{"formula": "reaction MoH2Cp2* → MoHCp2* + H* on Mo(321) precovered with 6.6 CO per nm²", "case": "slab cell with a surface area of 1.67 nm²", "xc": "RPBE//rev-vdW-DF2", "remark": "an adsorbate's ring lies on the surface, and has nearly left its metal", "activation energy from the adsorbed reactant [eV]": 0.92}
{"formula": "dissociation of adsorbed N₂H₄ into 2 NH₂* on Rh(111) precovered with 1.9 EtCp nm⁻²", "case": "slab cell with a surface area of 1.57 nm²", "xc": "optB88-vdW//rev-vdW-DF2", "remark": "the same calculation in rev-vdW-DF2 missed its lab check on clean surfaces' barriers", "activation energy from the adsorbed reactant [eV]": 0.42, "Ea,rev (from separately adsorbed products) [eV]": 1.66}
{"formula": "reaction Ru(EtCp)(dmpd)* → Ru(EtCp)* + dmpd* on Ru(0001) precovered with 7.5 NH per nm²", "case": "1.59 nm² cell, dmpd: 2,4-dimethylpentadienyl", "xc": "optB88-vdW//rev-vdW-DF2", "remark": "the same calculation in rev-vdW-DF2 missed its lab check on clean surfaces' barriers; the layer has a lower arrangement that the search missed; DFT didn't follow the whole path", "activation energy from the adsorbed reactant [eV]": 1.76, "transition-state energy relative to the gas-phase reactant [eV]": 0.69}
{"formula": "CHCCHC* → 2 CHC* on Ir(100)", "xc": "RPBE//rev-vdW-DF2", "activation energy from the adsorbed reactant [eV]": 1.36}